DFT results

| Crystal | Symmetry | System | Method | ΔHf [eV/atom] |
|---|---|---|---|---|
| orthorhombic MnTi2O6 | Pnnm | - | r2SCAN+U | -2.8 |
| triclinic AgPtF6 | P-1 | - | r2SCAN | -1.5 |
| monoclinic TlReO3 | C2/c | - | r2SCANh | -1.4 |
| trigonal Ag5Ga6O12 | P-3m1 | - | r2SCAN | -1.4 |
| LiCa7Fe8Te8O48 | P1 | - | r2SCAN+U | -1.7 |
| tetragonal Sc2HfTiOs4 | I4/mmm | - | r2SCAN | -0.6 |
| LiAgSiS3 | P21 | no spin | r2SCAN+rVV10 | -0.8 |
| orthorhombic KBaAgSnTe4 | I222 | - | r2SCAN | -0.9 |
| monoclinic Cs2TiSe3 | C2/m | - | r2SCAN+rVV10 | -1.5 |
| orthorhombic Ti3AlGeSi4 | Cmcm | - | r2SCAN | -0.5 |
| MgIn4Te4 | P-3m1 | - | r2SCAN+rVV10 | -0.5 |
| cubic Hg2Ta2O7 | Fd-3m | - | r2SCAN | -2.2 |
| Ca3Al2Te2O12 | P1 | - | r2SCAN | -2.4 |
| MgNb7V7AsO32 | P1 | - | r2SCAN+U | -2.7 |
| chalcopyrite BeCN2 | - | - | r2SCAN | -0.5 |
| tetragonal Ni6GeSi | P4/mmm | - | r2SCAN+rVV10 | -0.4 |
| tetragonal BaB4 | I4/mmm | - | r2SCAN+rVV10 | -0.4 |
| orthorhombic Sr2SnO4 | Pbam | - | HSE06 | -2.4 |
| NaSr3SnSe3 | I-43m | - | r2SCAN | -1.8 |
| Sc2OsSi2 | P4/mbm | - | r2SCAN | -0.9 |
| triclinic Zr4Ta9C11 | P1 | - | r2SCAN | -0.8 |
| orthorhombic BaRhCu | Imma | - | r2SCAN+rVV10 | -0.1 |
| hexagonal Ce3O | P6322 | - | r2SCAN | -1.4 |
| cubic RbRu2O6 | Fd-3m | - | r2SCAN | -1.2 |